Calculated properties

COOH on Cp-precovered Rh(111) (1.9 Cp/nm²), lateral cell area: 1.57 nm² by optB88-vdW//rev-vdW-DF2 (remark: the same calculation in rev-vdW-DF2 missed its lab check on clean surfaces; the clean surface's cell may differ in width) → change in adsorbate binding energy from the clean surface (positive = weakened, negative = strengthened) -0.10 eV